DFT results

Formula & Symmetry & Method & Result \\
\hline
CaCuGa$_2$ & R-3m & DFT-r2SCAN & nearest neighbours (Cu–Ga) 2.48 Å; nearest neighbours (Ca–Ga) 3.13 Å \\
CoInF$_5$ & C2/c & r²SCAN+U & gap slope with pressure 10.2 meV/GPa; calculated gap slope with log volume -1.00 eV; calculated least direct gap slope with log volume -0.98 eV; log moment slope with log volume 0.02; hydrostatic bulk modulus 97.7 GPa \\
Sr$_2$Cu$_3$O$_4$Cl$_2$ & I4/mmm & DFT-r2SCAN & electron mass (in the ab plane) 0.71 m_e \\
Tl$_4$TmY$_3$S$_8$ & R-3m & r²SCAN+rVV10 & electron density of states mass 1.6 m_e; effective density of conduction states at 300 K 5.1e+19 per cm³; distance to the next conduction band 0.00 eV; hole mass 0.36 m_e; hole density of states mass 0.41 m_e; effective density of valence states at 300 K 6.6e+18 per cm³ \\
PbSbF$_7$ & P-1 & r²SCAN+rVV10 & elastic constant (C11) 83.6 GPa; elastic constant (C12) 26.5 GPa; elastic constant (C13) 18.0 GPa; elastic constant (C22) 82.9 GPa; elastic constant (C23) 29.0 GPa; elastic constant (C33) 55.1 GPa \\
PuRhH$_4$ & Cmcm & DFT-r2SCAN & calculated band gap 0.00 eV \\
C$_{12}$H$_{12}$Ho$_2$N$_2$O$_{16}$ & P-1 & r²SCAN+rVV10 & elastic constant (C44) 29.7 GPa; elastic constant (C55) 22.3 GPa; elastic constant (C66) 34.3 GPa; elastic constant (C14) 4.7 GPa; elastic constant (C15) -20.3 GPa; elastic constant (C16) -5.5 GPa \\
KNa$_2$SbBr$_6$ & R3 & r²SCAN + spin-orbit coupling & valence spin splitting 57 meV; conduction split off energy 0.48 eV; conduction spin splitting 82 meV \\